Calculations on the V_O-Nb_Zr associate in monoclinic zirconium dioxide (P2_1/c, #14) (charge 0, spin 1/2, on the O site with 4 Zr at a mean 2.21 Å, about C1 symmetry, nucleus: Nb with 6 O at 2.04 to 2.26 Å, part of the defect and with the most spin) with r²SCAN on HSE06 geometries (remark: transition-metal guests' couplings missed their lab check; the orbital term is left out, and may be large; in a test radical the isotropic part was over 25% off the all-electron value) yield an axial ⁹³Nb hyperfine coupling b (A∥ = a + 2b) of -74.9 MHz. Calculations on a Nb_Mg center in periclase (magnesia) (charge +2, spin 1/2, about D4h symmetry, nucleus: Nb with 6 O at 2.00 to 2.09 Å, part of the defect and with the most spin) with r²SCAN on HSE06 geometries (remark: transition-metal guests' couplings missed their lab check; the orbital term is left out, and may be large; in a test radical the isotropic part was over 25% off the all-electron value) yield an axial ⁹³Nb hyperfine coupling b (A∥ = a + 2b) of -97.7 MHz. With DD-PBE0 on HSE06 geometries, we obtain for Nb on Hf's site next to S on O's site in monoclinic HfO2 (P21/c) (charge -1, spin 1, on the O site with 3 Hf at a mean 2.08 Å, about C1 symmetry, nucleus: Nb with 6 O at 2.16 to 2.25 Å and 1 S at 2.34 Å, part of the defect and with the most spin) (remark: transition-metal guests' couplings missed their lab check; the orbital term is left out, and may be large) an axial ⁹³Nb hyperfine coupling b (A∥ = a + 2b) of 25.2 MHz.